According to GGA-PBE, CdMg3S2Se2 (P3m1) has a calculated band gap of 2.06 eV.

According to MACE-MPA-0 (machine-learned potential), LuInGa₂O₆ (R3) (remark: without LO-TO splitting) has a top optical phonon of 614 cm⁻¹.

At the HSE03 level, a sheet of ordered W₀.₅Mo₀.₅Te₂ shows a calculated band gap of 0.00 eV.

At the GGA-PBE level, SnGeSi4N8 (Pm) (+2.4% biaxial strain in the (001) plane) shows a mean electron mass of 0.37 electron masses.